[r2SCAN] Ta4CoCu3Al4 (space group Amm2, #38), at 5 GPa: lattice parameter along the a axis = 7.952 Å, b = 4.972 Å, c = 8.410 Å, crystal density = 10.80 g/cm3, mean nearest-neighbour distance = 2.518 Å, shortest Co nearest-neighbour distance = 2.360 Å
[PBEsol] Mn2IrCo2PdAl2 (space group P-4m2, #115): lattice parameter along the a axis = 4.156 Å, c = 5.836 Å, crystal density = 9.560 g/cm3, mean nearest-neighbour distance = 2.532 Å
[r2SCAN] ZrNb2Al4 (space group I4/mmm): reflectance (589 nm) = 50.46 %, index of refraction at 589 nm = 3.439, k at 589 nm = 2.840, index of refraction at 193 nm = 1.863, k at 193 nm = 2.505
[PET-OMAD-S (machine-learned potential)] CdHg2Zn2S5 (space group C222_1, #20): polycrystalline shear modulus in the Voigt-Reuss-Hill approximation = 21.26 GPa, E_VRH = 57.52 GPa, Poisson's ratio from the Hill-averaged bulk and shear moduli = 0.353, vL (polycrystal) = 3.972 km s⁻¹, vt (polycrystal) = 1.895 km s⁻¹, Debye temperature from elastic constants = 224.6 K
[r²SCAN+D3(BJ)] SnSeTe (space group P-3m1, #164): V/N = 27.7 Å^3/atom
[r2SCAN] SrCu3Ge4O12 (space group Im-3, #204), (001) in-plane biaxial strain of +2%, no out-of-plane cell relaxation: maximum spin magnetic moment on a single atom = 0.664 μ_B, energy relative to the unstrained structure = 11.30 meV/atom, average in-plane stress (tensile positive) = 9.847 GPa
[SevenNet-0 (machine-learned potential)] ScRhCoSi2 (space group C2): vt (polycrystal) = 2.756 km s⁻¹, Debye temperature from elastic constants = 377.1 K
[LDA] Mg2PbZnSe4 (space group Pm, #6): V/N = 25.6 Å^3/atom
[PBEsol] B2 RhFe (space group Pm-3m): magnetization M = 2.10 Bohr magnetons per atom; vs expt.: saturation moment per atom = 1.85 μB (CsCl-type, polycrystal, 52.0 at.% Rh; high-temperature ferromagnetic phase, extrapolated to 0 K, magnetization)
[vdW-DF-C09] H2MnO2 (space group C2/m, #12), -2% biaxial strain parallel to (001): maximum spin magnetic moment on a single atom = 4.453 μ_B, energy relative to the unstrained structure = 3.706 meV/atom, average in-plane stress (tensile positive) = -3.545 GPa; vs expt.: unstrained H2MnO2 (trigonal, P-3m1): ordered moment = 4.9 μB (for Mn, 4.2 K)
[rev-vdW-DF2] Ge3Cl2Br4 (space group P-3m1, #164): photon energy at which the absorption coefficient reaches 10 μm⁻¹ = 3.144 eV, reflectance (589 nm) = 22.92 %, index of refraction at 589 nm = 2.837, k at 589 nm = 0.001, index of refraction at 193 nm = 0.863, k at 193 nm = 2.159
[PBEsol+D3(BJ)] CuInI4 (space group C2/m, #12): V/N = 30.1 Å^3/atom
[MACE-MPA-0 (machine-learned potential)] RuTe5 (space group Cmmm, #65) (remark: doubtful: it relaxed to a cell whose proportions differ from the given one's by over 8%): formation energy per atom = -0.03 eV per atom
[PET-OMat-S+D3(BJ) (machine-learned potential)] C16Cl8N2 (space group P-1): lowest zone-center optical phonon frequency (negative if imaginary) = 36.15 cm⁻¹
[r2SCAN] Cu2HgSiS4 (space group I-42m): harmonic average of the effective mass of holes over crystal directions = 0.464 m0
[r2SCAN] ZnPb2S2Se (space group C2, #5): harmonic average of the effective mass of holes over crystal directions = 0.335 m0
[r2SCAN] CrIr2Ni9 (space group P4/mmm, #123): crystal density = 11.59 g/cm3, mean nearest-neighbour distance = 2.528 Å, lattice parameter along the a axis = 3.581 Å, c = 10.77 Å, average nearest-neighbor distance at the 12-coordinate Ir site = 2.538 Å
[MACE-MPA-0 (machine-learned potential)] AuCuO (space group Cmcm, #63) (remark: doubtful: it relaxed to a cell whose proportions differ from the given one's by over 8%): formation energy per atom = -0.21 eV per atom
[PBEsol] AgZrBi2Te4 (space group P2/m), at 2 GPa: V/N = 27.4 Å^3/atom
[rSCAN] Fr3KBr4 (space group Cmmm, #65), under uniaxial strain of +3% in the [010] direction, other dimensions fixed (remark: doubtful): harmonic average of the effective mass of holes over crystal directions = 1.480 m0
[r2SCAN] InScSe2 (space group P4/mmm, #123): crystal density = 5.597 g/cm3, mean nearest-neighbour distance = 2.858 Å, lattice parameter along the a axis = 4.042 Å, c = 5.771 Å, average nearest-neighbor distance at the 6-coordinate Sc site = 2.867 Å
[rVV10] C28H24N2O4Te4 (space group P-1, #2): computed smallest direct gap = 0.805 eV
[TM] CH3N3O2Se (space group P-1, #2), at the lattice parameters of CH3N3O2S: computed electronic band gap = 3.79 eV
[r2SCAN] W5Si3 (space group I4/mcm), +0.8% biaxial strain in the (110) plane: V/N = 14.4 Å^3/atom
[SevenNet-0 (machine-learned potential)] AlSnO3 (space group P-31m, #162): lowest zone-center optical phonon frequency (negative if imaginary) = 124.7 cm⁻¹
[PBEsol] Y2CoPd3 (space group R-3m, #166): magnetization M = 0.13 Bohr magnetons per atom
[PBEsol] LaGaN2 (space group P3_121, #152), under uniaxial strain of -3.6% in the [0001] direction, other dimensions fixed (remark: doubtful): harmonic average of the effective mass of holes over crystal directions = 1.443 m0
[PBEsol] LiNbIrGa (space group F-43m, #216): V/N = 14.2 Å^3/atom
[r2SCAN] LaAu2ZnSn (space group P4/nmm, #129): V/N = 22.7 Å^3/atom
[PBEsol] Ge5Si8C (space group R3m): formation energy per atom = 0.19 eV per atom
[MACE-MPA-0 (machine-learned potential)] In2ZnN (space group Cmcm, #63), under uniaxial strain of +3% in the [100] direction, other dimensions fixed: energy relative to the unstrained structure = 4.286 meV/atom, σ_uniaxial (tensile > 0) = 2.466 GPa
[HSEsol] BaCa6 (space group R-3, #148): V/N = 45.3 Å^3/atom